Simulation summary

NH₂NH adsorbate on Mo(110) precovered with ethylcyclopentadienyl at an areal density of 2.3 nm⁻², simulation cell of 1.75 nm² in the surface plane
functional: optB88-vdW//rev-vdW-DF2
remark: the same calculation in rev-vdW-DF2 missed its lab check on clean surfaces; the clean surface's cell may differ in width
change in adsorbate binding energy from the clean surface (positive = weakened, negative = strengthened): 0.72 eV